Computed values

Crystal, System, Functional, Remark, Result
polar orthorhombic (Pca21) ZrO2 with Sc on 9.38% of the cation sites and V on 9.38% of the cation sites, "stress-free, one quasi-random Zr26Sc3V3O64 cell", HSE06, linear only in small fields, mean static permittivity (at fixed strain) 30.8; static permittivity along the long axis a (at fixed strain) 25.5; static permittivity along b (at fixed strain) 33.0; static permittivity along the polar axis c (at fixed strain) 34.1
tetragonal P42/nmc phase of Hf0.75Zr0.25O2 with 6.25% of the O sublattice left vacant without charge compensation, "cell and ions relaxed to zero stress, single Hf24Zr8O60 SQS cell", LDA, "the same calculation in r2SCAN+rVV10 missed its lab check; the cell is held, and may deform if free; the gap is narrow, which makes responses unsure; linear only in small fields; functionals disagree widely", mean static permittivity (at fixed strain) 56.5; lowest principal static permittivity (at fixed strain) 20.8; middle principal static permittivity (at fixed strain) 63.0; highest principal static permittivity (at fixed strain) 85.6
Gd-doped monoclinic Hf0.5Zr0.5O2 (P21/c) with Gd on 6.25% of cation sites and charge-compensating vacancies on 1.56% of O sites, "epitaxially strained to the (001) plane of the polar phase at +1% biaxial strain, in its own lowest-energy orientation, single Hf15Zr15Gd2O63 SQS", PBEsol, not checked against measurements, "mean static permittivity (at fixed strain) 19.8; static permittivity normal to the film (at fixed strain, with its long axis along the film's normal and its twofold axis in the film's plane) 16.7; mean optical permittivity 5.07; lowest principal static permittivity (at fixed strain) 16.4; middle principal static permittivity (at fixed strain) 21.2; highest principal static permittivity (at fixed strain) 21.7"
magnesium-doped TiO2 anatase (1 Mg in place of titanium and 1 vacant oxygen site in 8 formula units), "single-domain Cm phase, lowest-energy configuration sampled, clamped at its stress-free lattice, 0 K, parent anatase axes ordered a ≤ b", LDA, "the same calculation in r2SCAN+rVV10 missed its lab check; the anatase cell is probably only metastable; the cell is polar, so this may be a frozen ferroelectric's response", mean static permittivity 43.7; static permittivity along a 35.0; static permittivity along b 76.8; static permittivity along c 19.3
tetragonal (P42/nmc) Hf0.5Zr0.5O2 with Y on 6.25% of the cation sites and Ta on 6.25% of the cation sites, "clamped to the polar phase's (001) plane at -2% biaxial strain, in its own lowest orientation, one quasi-random Hf14Zr14Y2Ta2O64 cell", PBEsol, the same calculation in r2SCAN+rVV10 missed its lab check; functionals disagree widely, "mean static permittivity (at fixed strain) 53.6; static permittivity normal to the film (at fixed strain, with its fourfold axis along the film's normal) 23.1; lowest principal static permittivity (at fixed strain) 22.8; middle principal static permittivity (at fixed strain) 65.3; highest principal static permittivity (at fixed strain) 72.7"
polar orthorhombic (space group No. 29) Hf0.5Zr0.5O2 co-substituted with La (3.12% of cation sites) and Ga (3.12% of cation sites) plus compensating O-site vacancies (1.56% of O sites), "cell and ions relaxed to zero stress, single Hf15Zr15LaGaO63 SQS cell", r2SCAN+rVV10, -, mean static permittivity (at fixed strain) 23.3; static permittivity along the long axis a (at fixed strain) 21.0; static permittivity along b (at fixed strain) 24.0; static permittivity along the polar axis c (at fixed strain) 24.9
calcium-doped tetragonal Hf0.5Zr0.5O2 (space group P42/nmc) with Ca on 3.12% of its cation sites and compensating vacancies on 1.56% of its O sites, "epitaxially strained to the (111) plane of the polar phase at +1% biaxial strain, in its own lowest-energy orientation, single Zr16Hf15CaO63 SQS", LDA, the same calculation in r2SCAN+rVV10 missed its lab check, "mean static permittivity (at fixed strain) 47.1; static permittivity normal to the film (at fixed strain, with its fourfold axis at about 55° to the film's normal) 35.4; lowest principal static permittivity (at fixed strain) 20.7; middle principal static permittivity (at fixed strain) 46.8; highest principal static permittivity (at fixed strain) 73.8"
anatase TiO2 with 1 Ga for Ti and 1 Cl for O in 8 formula units, "lowest arrangement found, stress-free, space group P1, the ideal anatase cell's axes a ≤ b, single domain at 0 K and fixed strain", LDA, the same calculation in r2SCAN+rVV10 missed its lab check, mean static permittivity 22.6; static permittivity along a 28.4; static permittivity along b 18.1; static permittivity along c 21.3
"ZrO2:Ce (Pca2₁, Ce on 12.5% of cation sites)", "(001) film, in-plane biaxial strain -2%, a single quasi-random Zr28Ce4O64 configuration", PBEsol, not checked against measurements, mean static permittivity (at fixed strain) 28.0; static permittivity normal to the film (at fixed strain) 32.4; mean optical permittivity 5.83; static permittivity along the long axis a (at fixed strain) 23.3; static permittivity along b (at fixed strain) 28.2; static permittivity along the polar axis c (at fixed strain) 32.4
rutile-structured TiO2, "(001) film strained 25% of the way to the lattice of SnO2, space group I212121, the ideal rutile cell's axes a ≤ b, single domain at 0 K and fixed strain", PBEsol, the same calculation in r2SCAN+rVV10 missed its lab check; its symmetry isn't settled; undoped rutile TiO2 comes out much too soft, mean static permittivity 303; static permittivity normal to the film 530; static permittivity along a 189; static permittivity along b 189; static permittivity along c 530
La-doped monoclinic Hf0.5Zr0.5O2 (P21/c) with La on 6.25% of cation sites and charge-compensating vacancies on 1.56% of O sites, "epitaxially strained to the (001) plane of the polar phase at +2% biaxial strain, in its own lowest-energy orientation, single Hf15Zr15La2O63 SQS", r2SCAN+rVV10, not checked against measurements, "mean static permittivity (at fixed strain) 19.8; static permittivity normal to the film (at fixed strain, with its long axis in the film's plane and its twofold axis in the film's plane) 23.0; mean optical permittivity 4.68; lowest principal static permittivity (at fixed strain) 16.7; middle principal static permittivity (at fixed strain) 19.6; highest principal static permittivity (at fixed strain) 23.1"
Be-doped monoclinic HfO2 (P21/c) with Be on 9.38% of cation sites and charge-compensating vacancies on 4.69% of O sites, "cell and ions relaxed to zero stress, single Hf29Be3O61 SQS cell", r²SCAN, -, mean static permittivity (at fixed strain) 16.2; lowest principal static permittivity (at fixed strain) 14.3; middle principal static permittivity (at fixed strain) 16.8; highest principal static permittivity (at fixed strain) 17.6
"HfO2:Al,F (P21/c monoclinic) with 12.5% cation-site Al and 6.25% anion-site F", "cell and ions relaxed to zero stress, single Hf28Al4O60F4 SQS cell", LDA, -, mean static permittivity (at fixed strain) 16.8; lowest principal static permittivity (at fixed strain) 14.2; middle principal static permittivity (at fixed strain) 17.4; highest principal static permittivity (at fixed strain) 18.8
perovskite-phase SrTiO3 with Mg occupying 1 of the Sr sites in 4 formula units, "stress-free, space group Pm, pseudocubic axes a ≤ b ≤ c, single domain at 0 K and fixed strain", LDA, "the same calculation in r2SCAN+rVV10 missed its lab check; the cell is polar, so this may be a frozen ferroelectric's response; omits the quantum motion that keeps real SrTiO3 non-polar", mean static permittivity 60.5; static permittivity along a 58.4; static permittivity along b 95.1; static permittivity along c 28.0
erbium-doped tetragonal HfO2 (space group P42/nmc) with Er on 6.25% of its cation sites and compensating vacancies on 1.56% of its O sites, "epitaxially strained to the (001) plane of the polar phase at 0% biaxial strain, in its own lowest-energy orientation, single Hf30Er2O63 SQS", r2SCAN+rVV10, "this method missed its lab check; the tetragonal cell is distorted, and is tetragonal only on average; linear only in small fields", "mean static permittivity (at fixed strain) 37.2; static permittivity normal to the film (at fixed strain, with its fourfold axis in the film's plane) 42.6; lowest principal static permittivity (at fixed strain) 20.5; middle principal static permittivity (at fixed strain) 35.2; highest principal static permittivity (at fixed strain) 56.0"
(001)-oriented SrTiO3/BaZrO3 perovskite superlattice, "1 and 1 cation planes in turn, stress-free, space group Pc, pseudocubic axes a ≤ b, single domain at 0 K and fixed strain", r2SCAN+rVV10 with PBEsol's Born charges and ε∞, "this method missed its lab check; the cell is polar, so this may be a frozen ferroelectric's response; omits the quantum motion that keeps real SrTiO3 non-polar", mean static permittivity 41.1; static permittivity normal to the layers 49.7; static permittivity along a 36.8; static permittivity along b 36.8; static permittivity along c 49.7